Within rev-vdW-DF2 on r2SCAN+rVV10 geometries, the reaction Hf-O + H2O → Hf-OH + H-O of one molecule with one Hf-O bond in a-HfSiO4 (for a single typical 2.24 Å bond, target Hf 6-fold coordinated by O, leaving O attached to 1 Si and 2 Hf at 104° and 127° to the bond) (remark: the same calculation in r2SCAN+rVV10 missed its lab check on reaction energies; a learned potential made the glass; other bonds change too; the search is unsure in glasses with a metal; the attacked bond doesn't fully break) is found to have an energy of the product minus that of the free molecule plus the empty glass of -0.06 eV.

Within PBEsol ΔSCF on r2SCAN+rVV10 geometries, a C atom (in C6H16HfN2; bonded to 2 H, N and C; C-N 1.45 Å, C-C 1.52 Å) of the adsorbed product of the step O-H* + O-Hf(NEtMe)3* → (O)2Hf(NEtMe)2* + HNEtMe (earlier: Hf(NEtMe)4 binds at O-H and loses NEtMe as HNEtMe) on α-Al2O3 (0001) (hydroxylated, bridging OH: 15.3 nm⁻²) (0.73 nm⁻² coverage) (remark: not checked against measurements; the product may have lower forms) is found to have a C 1s core-level shift with respect to C bound to 2 H, N and C in gaseous TEMAH of -1.17 eV.

A bismuth atom occupying a silicon lattice site (Bi_Si) in α-quartz SiO2 (most stable geometry for each charge state) was studied in DD-r2SCAN (remark: a doubtful state; not checked against measurements), where its relaxation volume (charge state -1, electron reservoir at the VBM) equals 33.8 Å3, its trace of the relaxation volume tensor for q = -1, EF at the CBM equals 13.2 Å3, its strain derivative of the defect formation energy, dE_f/dε, for biaxial tension in the (001) plane, q = -1, EF at the VBM equals -162 meV/%, its strain derivative of the defect formation energy for uniaxial stress along [100] (tensile strain positive), charge state -1, EF at the VBM, minimum over defect orientations equals -95 meV/% and its formation energy change per unit tensile strain under [100] uniaxial stress, highest value over orientations, q = -1, EF at the valence band maximum equals -17 meV/%.

vacant O site in amorphous In–Ga oxide (In:Ga = 1:2) (site average) was studied in HSE06 (relaxed in HSE06) (remark: a learned potential made the glass; not checked against measurements), where its lowest single-hop vacancy migration barrier, charge +2 equals 0.72 eV.

Hydrogen diffusing interstitially in Ni1 Si1 (Pnma) (H surrounded by 1 Ni and 3 Si at the rate-determining saddle point for three-dimensional diffusion) was studied in DFT (r2SCAN), where its closest H-Ni contact equals 1.51 Å, its closest H-Si contact equals 1.77 Å, its H offset from the nearest ideal Ni position equals 1.49 Å and its H jump distance equals 1.97 Å.

gaseous BF(NH2)2 (name: diaminofluoroborane) was studied in ωB97M-V//ωB97X-D3(BJ), where its cation relaxation energy (E_relaxed − E_neutral geometry) equals -0.10 eV.

An O atom (neighbours Zn at 2.02 Å (which has 3 O), Zn at 2.08 Å (3 O), In at 2.16 Å (5 O), In at 2.16 Å (5 O); 2.65 Å from the defect) at an O vacancy holding two H (charge +1; as two H on metals; the missing O was bonded to 1 In and 3 Zn; nearest metals Zn at 1.8 Å, In at 2.0 Å, Zn at 2.1 Å, Zn at 3.0 Å and Zn at 3.1 Å) in low-density non-crystalline InGaZnO4 (mass density 4.75 g/cm³) was studied in HSE06 on r2SCAN geometries (remark: a learned potential made the glass; the structure isn't a minimum in HSE06; this form is never the stable one in HSE06), where its s-channel spin population in the atom's projector augmented-wave sphere equals 0.001 electrons and its p spin population ρp inside the atom's PAW sphere equals 0.028 electrons.

Within DD-r2SCAN, the vacancy-hydrogen pair (V_Si–H_i) in c-Si (N↑ − N↓ equivalent to 1 μB at q = 0 and 2 μB at q = -1) (remark: the spin is unsure; the carrier changes its orbital on the way; such barriers missed their lab check, and real ones can be far lower) is found to have a classical electron trapping barrier from configuration-coordinate potential energy curves, defect charge 0 before capture of 0.06 eV, a Marcus barrier for electron capture in charge state 0 of 0.06 eV and a non-radiative hole-capture barrier by Marcus theory, starting from charge state -1 of 0.35 eV.

Within rev-vdW-DF2, the reaction Al(C2H5)(Cp)* → Al(Cp)* + C2H5* on Al/Ir-terminated IrAl(110) (remark: this method missed its lab check; no saddle, as the path falls straight to the products) is found to have a peak energy of the proposed reaction pathway with respect to the adsorbed reactant of 1.28 eV.

Within DFT (r2SCAN), cleavage through a sheet of interstitial N in the (111) plane of Al (Fm-3m) (3.63 N per nm² or 1 per 4 primitive cells of the plane, neutral cell, cut between atomic planes 2.30 Å apart) is found to have an energy per unit area to pull the two half-crystals rigidly apart by 2.2 Å of 1.569 J/m2 and an unrelaxed W_sep at large separation of 1.706 J/m2.

A free-standing 1.8 nm thick (112) film of TaAs (I41md) (16 atomic layers, unlike faces with the top one Ta-terminated) was studied in PBEsol on rescaled r2SCAN geometries (remark: functionals differ widely on its moments), where its density of states at the Fermi level equals 0.527 states/(eV atom).

Within optB88-vdW//r2SCAN+rVV10, the reaction MoCp2H2 → MoH(C5H5)2* + H* (MoCp2H2 = bis(cyclopentadienyl)dihydridomolybdenum) at a full inhibitor layer of butanethiol (bound by BuSH → C4H9* + S* + ½ H2; 2.7 per nm²) on clean W(110) surface (in-plane cell area 1.48 nm²) (remark: not checked against measurements; a spectator ligand has slipped on or left its metal; an unconfirmed saddle; the inhibitors move aside, over an unknown barrier; the top may be a constrained point on the way into the layer) is found to have a TS energy relative to separated reactants of -0.20 eV, an activation barrier from the adsorbed state of 0.67 eV and a TS energy on the inhibited surface relative to that on the uninhibited surface, each at its best site of 4.06 eV.

Within optB88-vdW//rev-vdW-DF2, the reaction cyclo[CH2CH2CH2CHCHCH]* → chd* + H* on Al-terminated Al3Ti(110) (chd: 1,3-cyclohexadiene) (remark: the same calculation in rev-vdW-DF2 missed its lab check) is found to have an ETS − EIS, with the adsorbed reactant as initial state of 1.27 eV.

gaseous CH3CHF (name: 1-fluoroethyl radical) was studied in ωB97X-D3(BJ), where its length of the C–F bond equals 1.351 Å, its internuclear separation R(C–C) equals 1.480 Å, its shortest C–H bond length equals 1.086 Å and its longest C–H bond length equals 1.100 Å.

the gas-phase DEA reaction e⁻ + LiH → Li + H⁻ was studied in CCSD(T)//ωB97X-D3(BJ) (remark: not checked against measurements), where its reaction threshold energy from thermochemistry at 0 K equals 1.67 eV.

TiPdGe (Pnma) (r2SCAN structure, axes b < a < c) was studied in r2SCAN with spin–orbit coupling + Boltzmann transport with a constant mean free path (remark: the same calculation in r2SCAN missed its lab check; its Fermi surface is small, so slight doping could change this greatly), where its ordinary Hall coefficient for B ∥ a and ωcτ ≪ 1 at 295 K (RH < 0 for electrons) equals -27.4 ×10⁻¹⁰ m³/C, its ordinary Hall effect (OHE) coefficient in a weak b-axis magnetic field at 295 K (negative for electrons) equals 107 ×10⁻¹⁰ m³/C, its ordinary Hall resistivity per unit field ρH/B at 295 K for weak B along c (negative for electron-like conduction) equals 51.5 ×10⁻¹⁰ m³/C and its orientationally averaged weak-field ordinary Hall coefficient at 295 K equals 43.8 ×10⁻¹⁰ m³/C.

gaseous Si(iPr)F2 (name: difluoro(isopropyl)silicon) was studied in binary-encounter-Bethe (BEB) theory on Hartree-Fock orbitals with an ωB97M-V threshold (remark: not checked against measurements), where its maximum total electron-impact ionization cross section equals 12.0 Å² and its electron impact energy at maximum σ_ion equals 84 eV.

Within r2SCAN+rVV10//rev-vdW-DF2, *CCN → *C2 + *N on RuAl(100) (Al-terminated) (remark: not checked against measurements) is found to have a reaction energy with each species adsorbed separately of 0.42 eV.

Within B2GP-PLYP-D3(BJ)//ωB97X-D3(BJ), the gas-phase dissociative ionization e⁻ + SiMe(SiH3) → SiMe⁺ + SiH3 + 2 e⁻ (remark: not checked against measurements) is found to have a reaction threshold energy from thermochemistry at 0 K of 9.48 eV.

gaseous AlCl3(AsH3) (name: (arsine)trichloroaluminium) was studied in binary-encounter-Bethe (BEB) theory on Hartree-Fock orbitals with an ωB97M-V threshold (remark: not checked against measurements), where its σ_ion (total, electron impact, 12 eV) equals 0.146 Å², its σ_ion (total, electron impact, 15 eV) equals 1.97 Å², its σ_ion (total, electron impact, 20 eV) equals 6.25 Å², its σ_ion (total, electron impact, 30 eV) equals 11.7 Å², its σ_ion (total, electron impact, 50 eV) equals 15.8 Å² and its σ_ion (total, electron impact, 70 eV) equals 16.4 Å².

Within PBEsol ΔSCF on r2SCAN+rVV10 geometries, an O atom (bonded to H and C, and to Zr of the surface; donating an H bond to O) of intact adsorbed MeOH on hydroxylated m-ZrO2(-111) slab with 4.5 bridge-bonded OH per nm² of surface (0.75 nm⁻² coverage) (remark: not checked against measurements; a bond of the surface opens) is found to have an O 1s core-level shift (CLS) with respect to O bonded to H and C in gas-phase MeOH of -1.79 eV.

Au3 Zr1 (Pmmn) (upper face (011), I parallel to the (011) plane and ⊥ [100], single grain, diffuse surfaces (p = 0), lattice parameters with a less than b) was studied in r2SCAN + a Boltzmann size-effect model (remark: not checked against measurements; its bulk resistivity comes from a calculation that missed its lab check), where its 295 K resistivity of a 5 nm-thick film equals 44.6 μΩ-cm, its 295 K resistivity of a 10 nm-thick film equals 36.4 μΩ-cm and its 295 K resistivity of a 20 nm-thick film equals 32.4 μΩ-cm.

Within r2SCAN-D4//ωB97X-D3(BJ), gaseous ZrCl3(OAc) (name: (acetato)trichlorozirconium) (remark: not checked against measurements) is found to have a VIE of 10.59 eV, an adiabatic ionisation potential (AIP) of 10.10 eV, an electron affinity (vertical) of 0.83 eV, an AEA of 1.21 eV and a vertical detachment energy of the anion of 1.70 eV.

The reaction Hf-O + H2O → Hf-OH + H-O of one molecule with one Hf-O bond in a-Hf2Si2O5N2 (attack on the Hf of an HfO6 unit at one 2.21 Å bond chosen for a low saddle point, leaving O shared by 3 Hf at 99° and 137° to that bond) was studied in r2SCAN+rVV10 (remark: a learned potential made the glass; other bonds change too), where its ΔZPE of the pre-reaction complex (vs. free molecule + bare glass) equals 0.10 eV.

Li1 S2 Sn1 (R-3m) (r2SCAN-optimized geometry) was studied in HSE06 + Boltzmann transport with a constant relaxation time (remark: the same calculation in r2SCAN missed its lab check on Hall coefficients for a constant mean free path; the lattice has imaginary phonons at 295 K in one or more functionals; the mean Hall coefficient's sign depends on the scattering that is assumed), where its ordinary Hall coefficient for B ∥ a and ωcτ ≪ 1 at 295 K (RH < 0 for electrons) equals 1.09 ×10⁻¹⁰ m³/C, its ordinary Hall resistivity per unit field ρH/B at 295 K for weak B along c (negative for electron-like conduction) equals -3.51 ×10⁻¹⁰ m³/C and its orientationally averaged weak-field ordinary Hall coefficient at 295 K equals -0.440 ×10⁻¹⁰ m³/C.

Within RPBE//r2SCAN+rVV10, the reaction N-H* + SiCl4 → N-SiCl3* + HCl (first ligand exchange) on β-Si3N4(0001), surface coverage 6.0 NH2 nm⁻² and 6.0 NH nm⁻² (in-plane supercell area 1.50 nm²) (remark: r2SCAN+rVV10 missed its lab check on barriers; a lower path may exist) is found to have an activation energy from the adsorbed state of 0.27 eV, a transition state energy with respect to the isolated reactants of 1.14 eV, a barrier for the back reaction out of an intermediate of 0.12 eV and an overall kinetic barrier for reaction and desorption (largest cumulative climb between any state and a later one) of 1.15 eV.

the reaction Zn(iPr-amd)* → Zn* + iPr-amd* on Cu(111) (iPr-amd: N,N'-diisopropylacetamidinate) was studied in rev-vdW-DF2 (remark: this method puts whole depositions too far uphill), where its reaction energy with each species adsorbed separately equals 0.37 eV.

Within RPBE//r2SCAN+rVV10, the removal of one surface atom as Ni(g) on nickel (111) surface, bare before adsorption, with 1.6 × 10¹⁴ Cl atoms/cm² adsorbed (0.62 nm² slab cell) (remark: not checked against measurements; an upper bound; its electronic state is in doubt) is found to have an energy cost of removal at the easiest site found, with any ligands abstracted from the surface of 4.94 eV.

monoclinic (P21/c) ZrO2 where Gd and Sc occupy 6.25% and 6.25% of the cation sites and compensating vacancies occupy 3.12% of the O sites (fully relaxed Zr28Gd2Sc2O62 supercell, one special quasi-random structure) was studied in DFT (r2SCAN), where its average low-frequency dielectric constant at constant strain equals 19.7, its smallest principal component of the clamped static dielectric tensor equals 17.1, its intermediate principal value of the clamped static dielectric tensor equals 20.2 and its maximum principal value of the clamped static dielectric tensor (constant strain) equals 21.9.

Within DFT (r2SCAN), monoclinic (P21/c) ZrO2 with Y on 6.25% of the cation sites and Ta on 6.25% of the cation sites (stress-free, one quasi-random Zr28Y2Ta2O64 cell) (remark: not checked against measurements) is found to have an orientationally averaged ε∞ of 4.84.

A hafnium substitutional (Hf_Ge) in diamond-cubic Ge (most stable geometry for each charge state) was studied in DD-r2SCAN, where its principal value of the isotropic elastic dipole tensor, P, for q = 0 (positive = expansive) equals 6.9 eV.

the dissociation of GeH(NH2)⁺ into GeH and NH2⁺ in the gas phase was studied in ωB97M-V//ωB97X-D3(BJ) (remark: not checked against measurements), where its dissociation energy at 0 K equals 6.14 eV.